1. clean MgO(100) surface, Ti atom (bonded to 4 Cl, and to O of the surface) of intact adsorbed TiCl4, areal coverage of 0.71 per square nanometer: r2SCAN+rVV10 (remark: a bond of the surface opens) bonded Ti–Cl distance 2.32 angstrom, Ti–O(surf) bond length 1.77 angstrom, height h above the top non-H atom of the adsorbate-free slab 2.3 angstrom
2. hydroxylated anatase TiO2(001), with 4.7 terminal OH per nm², Ti atom (in Cl2Ti; bonded to 2 Cl, and to 2 O of the surface) of the adsorbed product of the step O-H* + O-TiCl3* → (O)2TiCl2* + HCl (earlier: TiCl4 binds at O-H and loses Cl as HCl), coverage 0.78 per nm²: r2SCAN+rVV10 (remark: the real surface's full reconstruction is left out; the product may have lower forms) bonded Ti–Cl distance 2.22 angstrom, Ti–O(surf) bond length 1.76 angstrom, height h above the top non-H atom of the adsorbate-free slab 1.1 angstrom